## Si substituting for Al at the (101)[010] symmetric tilt grain boundary in θ-CuAl2, number of solute atoms per unit GB area = 1.08 nm⁻²
PBEsol results
remark: not checked against measurements; a lower structure of the clean boundary exists
E_seg at the most stable site vs. the same site type in bulk CuAl2 (negative if bound): -0.03 eV